First-principles data

1. Hf2NbSi4Ti (#47): MACE-MPA-0 (machine-learned potential) volume 16 Å^3/atom